harmonic transition-state theory on optB88-vdW//rev-vdW-DF2 predicts that the reaction Al(N(CH3)2)(CH3)* → Al(CH3)* + N(CH3)2* on Mo(321) (remark: the same calculation in rev-vdW-DF2 missed its lab check on barriers) has a log10 of the forward rate constant in s⁻¹ (200 °C) of 11.8, a log10 of the forward rate constant in s⁻¹ (300 °C) of 12.0, a log10 of the forward rate constant in s⁻¹ (400 °C) of 12.2 and a log10 of the backward rate constant in s⁻¹ (300 °C, per site at unit coverages) of 6.7.
harmonic transition-state theory on r²SCAN+rVV10//rev-vdW-DF2 predicts that surface decomposition of CH₃NH* to CH₃N* + H* on the Al termination of θ-CuAl₂(001) (remark: the same calculation in rev-vdW-DF2 missed its lab check on barriers) has a log10 of the forward rate constant in s⁻¹ (200 °C) of 1.2, a log10 of the forward rate constant in s⁻¹ (300 °C) of 3.4, a log10 of the forward rate constant in s⁻¹ (400 °C) of 4.9 and a log10 of the backward rate constant in s⁻¹ (300 °C, per site at unit coverages) of 1.8.
harmonic transition-state theory on optB88-vdW//rev-vdW-DF2 gives on Ru(10-11), the step Ru(CH₃C(CH)C(CH₂)CH₃)(a) → Ru(a) + CH₃C(CH)C(CH₂)CH₃(a) (remark: the same calculation in rev-vdW-DF2 missed its lab check on barriers) a log10 of the forward rate constant in s⁻¹ (200 °C) of 8.4, a log10 of the forward rate constant in s⁻¹ (300 °C) of 9.1, a log10 of the forward rate constant in s⁻¹ (400 °C) of 9.6 and a log10 of the backward rate constant in s⁻¹ (300 °C, per site at unit coverages) of 7.1.
harmonic transition-state theory on optB88-vdW//rev-vdW-DF2 gives CH₄* → CH₃* + H* over Rh(111) with a CH₃ precoverage of 6.0 per nm² (slab area 1.01 × 10⁻¹⁴ cm² per cell) (remark: the same calculation in rev-vdW-DF2 missed its lab check on clean surfaces' barriers; the search may have missed a lower arrangement of the layer) a log10 of the forward rate constant in s⁻¹ (200 °C) of 4.3, a log10 of the forward rate constant in s⁻¹ (300 °C) of 5.3, a log10 of the forward rate constant in s⁻¹ (400 °C) of 6.1, a log10 of the backward rate constant in s⁻¹ (300 °C, per site at unit coverages) of 9.6 and a log10 of the reaction probability per collision from the gas (300 °C, if the layer doesn't block it) of -5.2.
harmonic transition-state theory on optB88-vdW//rev-vdW-DF2 gives CH₃F(a) → CH₃(a) + F(a) on the Si-terminated (111) face of TiSi₂, Strukturbericht C54 (remark: the same calculation in rev-vdW-DF2 missed its lab check on barriers) a log10 of the forward rate constant in s⁻¹ (200 °C) of 4.3, a log10 of the forward rate constant in s⁻¹ (300 °C) of 5.7, a log10 of the forward rate constant in s⁻¹ (400 °C) of 6.7, a log10 of the backward rate constant in s⁻¹ (300 °C, per site at unit coverages) of -8.3 and a log10 of the reaction probability per collision from the gas (300 °C) of -6.4.
harmonic transition-state theory on optB88-vdW//rev-vdW-DF2 gives the reaction TiCpCl2* → TiCl2* + (Cp)* on Al-terminated γ-TiAl(110) (remark: the same calculation in rev-vdW-DF2 missed its lab check on barriers) a log10 of the forward rate constant in s⁻¹ (200 °C) of -0.5, a log10 of the forward rate constant in s⁻¹ (300 °C) of 2.0, a log10 of the forward rate constant in s⁻¹ (400 °C) of 3.7 and a log10 of the backward rate constant in s⁻¹ (300 °C, per site at unit coverages) of 7.6.
harmonic transition-state theory on RPBE//rev-vdW-DF2 gives CH₃CH(O)CH₂NC(ads) → CH₂CH(O)CH₂NC(ads) + H(ads) on Ni-terminated δ-Ni₂Si(100) (axes b < a < c) a log10 of the forward rate constant in s⁻¹ (200 °C) of 3.8, a log10 of the forward rate constant in s⁻¹ (300 °C) of 5.5, a log10 of the forward rate constant in s⁻¹ (400 °C) of 6.6 and a log10 of the backward rate constant in s⁻¹ (300 °C, per site at unit coverages) of 9.3.
harmonic transition-state theory on RPBE//rev-vdW-DF2 predicts that the surface reaction CH₃NH_ads → CH₃_ads + NH_ads on tetragonal MoSi₂(112), Si termination has a log10 of the forward rate constant in s⁻¹ (200 °C) of -11.5, a log10 of the forward rate constant in s⁻¹ (300 °C) of -7.2, a log10 of the forward rate constant in s⁻¹ (400 °C) of -4.2 and a log10 of the backward rate constant in s⁻¹ (300 °C, per site at unit coverages) of -12.4.
harmonic transition-state theory on optB88-vdW//rev-vdW-DF2 gives loss of one Br atom from adsorbed AlHBr₂ to the surface, forming AlHBr* and Br*, on Al-terminated Al₃Ta(110) (remark: the same calculation in rev-vdW-DF2 missed its lab check on barriers) a log10 of the forward rate constant in s⁻¹ (200 °C) of 6.0, a log10 of the forward rate constant in s⁻¹ (300 °C) of 7.2, a log10 of the forward rate constant in s⁻¹ (400 °C) of 8.0, a log10 of the backward rate constant in s⁻¹ (300 °C, per site at unit coverages) of 11.4 and a log10 of the reaction probability per collision from the gas (300 °C) of 0.0.
harmonic transition-state theory on r²SCAN+rVV10//rev-vdW-DF2 predicts that bond cleavage in NHN* yielding N₂* and H* on the Mo/N-terminated (001) facet of β-phase Mo₂N (remark: the same calculation in rev-vdW-DF2 missed its lab check on barriers) has a log10 of the forward rate constant in s⁻¹ (200 °C) of 4.5, a log10 of the forward rate constant in s⁻¹ (300 °C) of 6.1, a log10 of the forward rate constant in s⁻¹ (400 °C) of 7.2 and a log10 of the backward rate constant in s⁻¹ (300 °C, per site at unit coverages) of 2.4.
harmonic transition-state theory on RPBE//rev-vdW-DF2 gives the reaction Si2Cl6* → SiCl2SiCl3* + Cl* on Ni/Si-terminated NiSi(111) precovered with 2.6 Si per nm² (1.16 nm² cell) (remark: the reactant is unbound in this method, so this means little) a log10 of the forward rate constant in s⁻¹ (200 °C) of 3.9, a log10 of the forward rate constant in s⁻¹ (300 °C) of 5.4 and a log10 of the forward rate constant in s⁻¹ (400 °C) of 6.4.
harmonic transition-state theory on RPBE//rev-vdW-DF2 predicts that SiH₂OC(CH₃)(CHC(CH₃)(O))(a) → acac(a) + SiH₂(a) on CoSi (100) with Co/Si termination (acac: acetylacetonate) (remark: further bonds break past the saddle) has a log10 of the forward rate constant in s⁻¹ (200 °C) of 0.9, a log10 of the forward rate constant in s⁻¹ (300 °C) of 3.0, a log10 of the forward rate constant in s⁻¹ (400 °C) of 4.5 and a log10 of the backward rate constant in s⁻¹ (300 °C, per site at unit coverages) of 6.4.
harmonic transition-state theory on rev-vdW-DF2 gives the reaction SiClI* → SiI* + Cl* on Si-terminated NiSi2(111) (remark: this method missed its lab check on barriers) a log10 of the forward rate constant in s⁻¹ (200 °C) of 10.4, a log10 of the forward rate constant in s⁻¹ (300 °C) of 10.8, a log10 of the forward rate constant in s⁻¹ (400 °C) of 11.0 and a log10 of the backward rate constant in s⁻¹ (300 °C, per site at unit coverages) of 7.4.
harmonic transition-state theory on optB88-vdW//rev-vdW-DF2 gives MoF₅(a) + H(a) → MoF₄(a) + HF(a) on Mo₃Si(110) (Si-terminated) (remark: the same calculation in rev-vdW-DF2 missed its lab check on barriers; a lower path, on which other bonds change too, may exist) a log10 of the forward rate constant in s⁻¹ (200 °C, per site at unit coverages) of 1.4, a log10 of the forward rate constant in s⁻¹ (300 °C, per site at unit coverages) of 3.6 and a log10 of the forward rate constant in s⁻¹ (400 °C, per site at unit coverages) of 5.2.
harmonic transition-state theory on optB88-vdW//rev-vdW-DF2 predicts that the reaction AlH3* → AlH2* + H* on Al-terminated RuAl(100) (remark: the same calculation in rev-vdW-DF2 missed its lab check on barriers) has a log10 of the forward rate constant in s⁻¹ (200 °C) of 4.8, a log10 of the forward rate constant in s⁻¹ (300 °C) of 6.3, a log10 of the forward rate constant in s⁻¹ (400 °C) of 7.3, a log10 of the backward rate constant in s⁻¹ (300 °C, per site at unit coverages) of 8.8 and a log10 of the reaction probability per collision from the gas (300 °C) of 0.0.
harmonic transition-state theory on RPBE//rev-vdW-DF2 predicts that NH₃(a) + Cl(a) → NH₂(a) + HCl(a) on CoSi₂(111) (Si-terminated) (remark: a lower minimum lies just before the saddle) has a log10 of the forward rate constant in s⁻¹ (200 °C, per site at unit coverages) of 4.5, a log10 of the forward rate constant in s⁻¹ (300 °C, per site at unit coverages) of 6.0 and a log10 of the forward rate constant in s⁻¹ (400 °C, per site at unit coverages) of 7.1.
harmonic transition-state theory on RPBE//rev-vdW-DF2 predicts that the reaction CH3CHCH* → CH3CCH* + H* on Cu(111) has a log10 of the forward rate constant in s⁻¹ (200 °C) of 3.0, a log10 of the forward rate constant in s⁻¹ (300 °C) of 4.7, a log10 of the forward rate constant in s⁻¹ (400 °C) of 5.9 and a log10 of the backward rate constant in s⁻¹ (300 °C, per site at unit coverages) of 6.4.
harmonic transition-state theory on RPBE//rev-vdW-DF2 gives the elementary step cyclo[CCCHCHCH]_ads → CCHCHCHC_ads at the Al/Rh-terminated RhAl(110) surface a log10 of the forward rate constant in s⁻¹ (200 °C) of 3.5, a log10 of the forward rate constant in s⁻¹ (300 °C) of 5.2, a log10 of the forward rate constant in s⁻¹ (400 °C) of 6.4 and a log10 of the backward rate constant in s⁻¹ (300 °C) of 8.1.
harmonic transition-state theory on RPBE//rev-vdW-DF2 predicts that AlH(N(CH₃)₃)* → Al(N(CH₃)₃)* + H* on Ir(111) (remark: a bond is so stretched that an adsorbate may be little more than its pieces) has a log10 of the forward rate constant in s⁻¹ (200 °C) of 12.1, a log10 of the forward rate constant in s⁻¹ (300 °C) of 12.3 and a log10 of the forward rate constant in s⁻¹ (400 °C) of 12.5.
harmonic transition-state theory on optB88-vdW//rev-vdW-DF2 predicts that the reaction N2* → 2 N* on Si-terminated NbSi2(10-12) (remark: the same calculation in rev-vdW-DF2 missed its lab check on barriers) has a log10 of the forward rate constant in s⁻¹ (200 °C) of 6.1, a log10 of the forward rate constant in s⁻¹ (300 °C) of 7.1, a log10 of the forward rate constant in s⁻¹ (400 °C) of 7.7 and a log10 of the reaction probability per collision from the gas (300 °C) of -4.8.
harmonic transition-state theory on RPBE//rev-vdW-DF2 gives the reaction Ti(HN(CH3)2)N* → TiN* + HN(CH3)2* on N/Ti-terminated TiN(100) a log10 of the forward rate constant in s⁻¹ (200 °C) of 0.5, a log10 of the forward rate constant in s⁻¹ (300 °C) of 2.5, a log10 of the forward rate constant in s⁻¹ (400 °C) of 3.9 and a log10 of the backward rate constant in s⁻¹ (300 °C, per site at unit coverages) of 8.7.
harmonic transition-state theory on r²SCAN+rVV10//rev-vdW-DF2 predicts that cyclo[CH(SiH₃)CHCHCHCH]* → C5H5* + SiH₃* on the Si-terminated PtSi(011) surface (b < a < c) (remark: the same calculation in rev-vdW-DF2 missed its lab check on barriers) has a log10 of the forward rate constant in s⁻¹ (200 °C) of -4.1, a log10 of the forward rate constant in s⁻¹ (300 °C) of -1.0, a log10 of the forward rate constant in s⁻¹ (400 °C) of 1.2, a log10 of the backward rate constant in s⁻¹ (300 °C, per site at unit coverages) of -3.4 and a log10 of the reaction probability per collision from the gas (300 °C) of 0.0.
harmonic transition-state theory on rev-vdW-DF2 predicts that the bond scission of adsorbed WOF₃ that gives WOF₂* and F* on tungsten (110) (remark: this method missed its lab check on barriers) has a log10 of the forward rate constant in s⁻¹ (200 °C) of 4.7, a log10 of the forward rate constant in s⁻¹ (300 °C) of 6.2, a log10 of the forward rate constant in s⁻¹ (400 °C) of 7.2 and a log10 of the backward rate constant in s⁻¹ (300 °C, per site at unit coverages) of 6.9.
harmonic transition-state theory on rev-vdW-DF2 predicts that the bond scission of adsorbed CH₂CC that gives CHCC* and H* on cobalt (0001) (remark: this method missed its lab check on barriers) has a log10 of the forward rate constant in s⁻¹ (200 °C) of 5.2, a log10 of the forward rate constant in s⁻¹ (300 °C) of 6.5, a log10 of the forward rate constant in s⁻¹ (400 °C) of 7.5 and a log10 of the backward rate constant in s⁻¹ (300 °C, per site at unit coverages) of 6.7.